Simulation summary

Within PBEsol+DMFT, ScCo2Mg (Cmcm) is found to have a max. long-lived d moment (PM state) of 0.186 μ_B, a maximum equal-time d-shell moment of 1.352 μ_B and a mass enhancement m*/m of 1.407.
Within PBEsol+DMFT, Na substituting for Li in Li2Cu2TeO6 (C2/m) (1 in 8) is found to have a max. long-lived d moment (PM state) of 0.928 μ_B and a maximum equal-time d-shell moment of 0.971 μ_B.
A (10-10) slab of intermetallic CoAl5 (#164) (film 4.9 angstroms in thickness) was studied in PBEsol+DMFT, where its max. long-lived d moment (PM state) equals 0.385 μ_B, its maximum equal-time d-shell moment equals 1.405 μ_B and its mass enhancement m*/m equals 1.475.
A (110) slab of barium calcium ruthenium oxide (Ba2CaRuO6) (#225) (film 8.8 angstroms in thickness) was studied in PBEsol+DMFT (remark: not the ground state), where its max. long-lived d moment (PM state) equals 2.295 μ_B and its maximum equal-time d-shell moment equals 2.629 μ_B.
Within PBEsol+DMFT, Sr2Cu3O5 (Cmmm) is found to have a max. long-lived d moment (PM state) of 0.342 μ_B and a maximum equal-time d-shell moment of 0.907 μ_B.
Within PBEsol+DMFT, Al_Mn^0 in intermetallic MnPd6Al (#123) (supercell size: 32 atoms) is found to have a max. long-lived d moment (PM state) of 4.047 μ_B and a maximum equal-time d-shell moment of 4.133 μ_B.
Within PBEsol+DMFT, a (100) slab of scandium titanium tantalum oxide (ScTiTaO6) (#102) (film 4.7 angstroms in thickness) is found to have a max. long-lived d moment (PM state) of 0.032 μ_B and a maximum equal-time d-shell moment of 1.190 μ_B.
V_Na^0 (site 1 of 2) in sodium cadmium manganese chloride (Na2CdMnCl6) (#146) (supercell size: 30 atoms) was studied in PBEsol+DMFT, where its max. long-lived d moment (PM state) equals 4.864 μ_B and its maximum equal-time d-shell moment equals 4.878 μ_B.
Within PBEsol+DMFT, intermetallic Fe4GaAl3 (#47) is found to have a max. long-lived d moment (PM state) of 0.733 μ_B and a maximum equal-time d-shell moment of 1.797 μ_B.
vanadium monoxide (VO) (#129) was studied in PBEsol+DMFT, where its max. long-lived d moment (PM state) equals 0.542 μ_B and its maximum equal-time d-shell moment equals 1.800 μ_B.
S_P (site 1 of 3) in yttrium cobalt phosphide (Y2Co12P7) (#174) (sublattice concentration 1/14) was studied in PBEsol+DMFT, where its max. long-lived d moment (PM state) equals 0.415 μ_B and its maximum equal-time d-shell moment equals 1.459 μ_B.
A two-dimensional (2D) nanosheet of platinum vanadium telluride (PtV2Te6) (#12) (1 monolayer) was studied in PBEsol+DMFT, where its max. long-lived d moment (PM state) equals 1.326 μ_B, its maximum equal-time d-shell moment equals 2.241 μ_B and its mass enhancement m*/m equals 2.633.
Within PBEsol+DMFT, a neutral Sc vacancy (site 1 of 2) in Sc3Mn2PdGe3 (Amm2) (36-atom cell) (remark: not the ground state) is found to have a max. long-lived d moment (PM state) of 2.800 μ_B and a maximum equal-time d-shell moment of 3.149 μ_B.
Within PBEsol+DMFT, iron tungsten boride (FeW3B4) (#7) is found to have a max. long-lived d moment (PM state) of 1.063 μ_B, a maximum equal-time d-shell moment of 2.019 μ_B and a mass enhancement m*/m of 1.865.
A two-dimensional (2D) nanosheet of RhTeCl (#12) (1 monolayer) was studied in PBEsol+DMFT, where its max. long-lived d moment (PM state) equals 0.034 μ_B and its maximum equal-time d-shell moment equals 1.147 μ_B.
Within PBEsol+DMFT, a (110) slab of intermetallic RhCoZnSn (#216) (film 4.3 angstroms in thickness) is found to have a max. long-lived d moment (PM state) of 1.075 μ_B, a maximum equal-time d-shell moment of 1.597 μ_B and a mass enhancement m*/m of 3.191.